DFT results

With GGA-PBEsol, we obtain for the band of the rock of CH3 bonded to N (mixed with the N-C stretch of CH3 bonded to N; antisymmetric deformation of CH3 bonded to N; the highest in wavenumber of 3 such; one mode per cell) at the reacting site after the step O-Hf(C5H5)(NMe2)2* → O-HfH(C5H5)(NMe2)* + MeN=CH2 (earlier: HfCp(NMe2)3 binds at O-H and loses NMe2 as HNMe2) on hydroxylated (101) face of α-cristobalite SiO2 with 4.9 OH nm⁻² present as single silanols (1.6 nm² cell) (remark: not checked against measurements; the product may have lower forms; rough, from few k-points) an in-plane IR intensity per cell (x + y) of 20 km/mol.
Calculations on an O atom (bonded to 2 In and 2 Zn; 2.65 Å from the defect) at an O vacancy (charge +2; the missing O was bonded to 3 In and 1 Zn; nearest metals In at 2.3 Å, In at 2.3 Å, Zn at 2.5 Å, In at 2.5 Å and Ga at 3.4 Å) in amorphous indium gallium zinc oxide with an atomic ratio of In:Ga:Zn = 3:2:1 with r2SCAN meta-GGA (remark: not checked against measurements; a learned potential made the glass; includes a lasting rearrangement of the glass; without the cell's charged background, about 0.2 eV higher per unit of positive charge; with the core hole its sign may differ) yield an initial-state O 1s binding energy relative to the average for oxygen in the defect-free film of 0.28 eV and an O 1s binding energy shift in the initial-state approximation, relative to the same atom without the defect of 0.24 eV.
Calculations on a nearest-neighbor Mg_Ga–V_Ga pair in β-gallium sesquioxide [C2/m, no. 12] (on the Ga site with 4 O neighbours at a mean 1.84 Å and the Ga site with 6 O neighbours at a mean 2.00 Å, net spin 1 μB at charge +1 and 2 μB at charge 0, in a metastable form at charge +1 and 0) with DD-r2SCAN (remark: the same atoms are lower as another defect; may be a broken-symmetry spin state; one charge is never the lowest (negative U); the pair isn't bound at some charges) yield a transition level ε(1+/0) measured from the VBM of 1.90 eV and a transition level ε(1+/0) measured down from the CBM of 3.64 eV.
With rev-vdW-DF2, we obtain for the reaction cyclo[C(CH3)CH2CH2CHCH]* → MeCpH* + H* on Al-terminated D023-ZrAl3(110) (MeCpH: 1-methylcyclopentadiene) (remark: this method missed its lab check) an E_a from the adsorbed reactant of 1.18 eV.
With transition-state theory on r2SCAN+rVV10 with PBEsol's prefactor, we obtain for one adsorbed Ir atom at a B-type step (triangular microfacet) of Ir(111) with an alternating Ir–Co step edge (remark: this method missed its lab check on barriers; the adatom is metastable, as it's lower once it enters or rearranges the surface; the added element's arrangement is assumed) a hopping rate per path along the step edge, at its foot, at 25 °C of 0.0016 s⁻¹, a hopping rate per path along the step edge, at its foot, at 100 °C of 1.6 s⁻¹, a hopping rate per path along the step edge, at its foot, at 250 °C of 4100 s⁻¹ and a hopping rate per path along the step edge, at its foot, at 400 °C of 320000 s⁻¹.
With r2SCAN ΔSCF on r2SCAN+rVV10 geometries, we obtain for a C atom (in C8H20N2OTa; bonded to 2 H, N and C; one of 2 alike) of the adsorbed product of the step O-Ta(NtBu)(NEt2)2* + H2O → O-Ta(NtBu)(NEt2)(OH)* + HNEt2 (earlier: Ta(NtBu)(NEt2)3 binds at O-H and loses NEt2 as HNEt2) on hydroxylated monoclinic HfO2(-111) surface (2.3 terminal OH/nm², 2.3 bridging OH/nm²) (coverage 0.76 per nm²) (remark: not checked against measurements; the product may have lower forms) a core-level C 1s binding-energy shift (relative to C bonded to 2 H, N and C in gaseous Ta(NtBu)(NEt2)3, a mean over 6 such atoms) of 0.16 eV, an initial-state part of the C 1s shift (relative to C bonded to 2 H, N and C in gaseous Ta(NtBu)(NEt2)3, a mean over 6 such atoms) of 0.87 eV and a final-state (screening) part of the C 1s shift (relative to C bonded to 2 H, N and C in gaseous Ta(NtBu)(NEt2)3, a mean over 6 such atoms) of -0.71 eV.
Calculations on the band of the antisymmetric C-H stretch of CH3 bonded to Ge (2 modes per cell) at the reacting site after the step GeH3CH3(g) → GeH2CH3* + H* (at the two atoms of one dimer (bare Si and bare Si)) on bare Si(001)-2×1 (2.4 nm² cell) with rev-vdW-DF2 (remark: not checked against measurements; the product may have lower forms) yield an I_IR per cell (E ⊥ surface) of 2.8 km/mol.
With r2SCAN+rVV10, we obtain for an unsupported 2-cation-layer (010) slab cleaved from ferroelectric o-ZrO2 (Pca21) (polar axis c, with 2 × (O replaced by 2 F) on each face per 27 Å² cell) (remark: not checked against measurements; it may have no barrier to the lower form; only metastable) an average bond length d of surface F atoms with 1 cation neighbor of 1.88 Å, a ⟨q_Bader⟩ for surface F coordinated by 1 cation of -0.64 e, an average bond length of 4-fold coordinated surface O of 2.19 Å and a Bader partial charge averaged over surface oxygen atoms bridging 4 cations of -1.35 e.
With HSE06 on r2SCAN geometries, we obtain for P63mc ZnO containing 1.2×10²¹ cm⁻³ of Mn_Zn substitutional defects (2.78% of Zn sites) (periodic array of neutral dopants, at the undoped r2SCAN lattice, no spin-orbit coupling) (remark: not checked against measurements; the valence band edge is ill-defined) a shift due to doping of the lowest-energy majority-spin level arising from the splitting of the valence band maximum (VBM) of -0.099 eV, a majority-spin spectral weight of the lowest VBM sublevel of 74 %, a majority-spin VB edge shift (doped − undoped), second-lowest split level of 0.674 eV and a spectral weight of the second-lowest-energy component of the split valence band maximum in the majority-spin channel of 22 %.
With r2SCAN meta-GGA, we obtain for a Zn atom (bonded to 4 O; 2.96 Å from the defect) at an O vacancy (charge 0; the missing O was bonded to 3 Zn; nearest metals Zn at 1.6 Å, Zn at 1.7 Å, Zn at 2.1 Å, Zn at 3.0 Å and Zn at 3.0 Å) in amorphous indium gallium zinc oxide with an atomic ratio of In:Ga:Zn = 1:1:4 (remark: such values missed their lab check; a learned potential made the glass) a ⁶⁷Zn NMR quadrupolar coupling parameter C_Q of 13.9 MHz and an EFG asymmetry parameter η of 0.58.
With ωB97M(2) with measured sublimation enthalpies, we obtain for the reaction WO2Cl2(g) + 3 H2(g) → W(s) + 2 HCl(g) + 2 H2O(g) (remark: the same calculation in ωB97M-V missed its lab check) a 298 K reaction enthalpy of 0.78 eV.
Calculations on a nearest-neighbor C_Al–Y_Al pair in α-aluminum(III) oxide (in its lowest form at each charge) with r2SCAN meta-GGA (remark: not checked against measurements) yield a lowest eigenvalue of the elastic dipole tensor in charge state +1, with the Fermi level at the VBM (positive for lattice expansion) of 15.8 eV, an intermediate principal value of the elastic dipole tensor (positive = expansive) for charge state +1, Fermi level at the VBM of 22.7 eV and an elastic dipole tensor, max. principal value (q = +1, E_F at VBM, > 0 for expansion) of 34.4 eV.
Calculations on Ge on Al's site next to Zn on Al's site in wurtzite AlN [P63mc] (charge -1, spin 1/2, about C1 symmetry, nucleus: Zn with 4 N at 2.01 to 2.06 Å, part of the defect, 3.24 Å from the atom with the most spin) with r2SCAN on HSE06 geometries (remark: this charge is never the stable one; the isotropic part lacks core polarization) yield a ⁶⁷Zn isotropic hyperfine interaction A_iso of 0.55 MHz and an axial hyperfine parameter b(⁶⁷Zn) (where A∥ = a + 2b) of 0.06 MHz.
Calculations on a vanadium dopant on a Si site neighboring a C vacancy in 4H-carborundum (on the hexagonal site of C and the quasi-cubic site of Si, net spin 0 μB at charge -1 and 1 μB at charge -2, in a metastable form at charge -1) with HISS + one-dimensional multiphonon theory with HSE06 coupling (remark: may be a broken-symmetry spin state; such values missed their lab check badly, and real capture can be far faster) yield a direct NMP electron capture cross section, 300 K, charge state -1 of 4.6e-19 cm².
With r2SCAN+rVV10 on r2SCAN geometries, we obtain for a single Sn impurity in hydrogenated a-SiC with 42% H (mean over cells' lowest sites) (remark: not checked against measurements; the glass is a bond-switching model) a transition level ε(1+/0) measured from the VBM of 0.24 eV.
Calculations on non-crystalline Ru45W30C25 (melt-quenched) with r2SCAN on PBEsol geometries (remark: some light atoms bonded to each other; a learned potential made the glass) yield an electronic DOS N(ε_F) per atom of 0.61 states/(eV atom).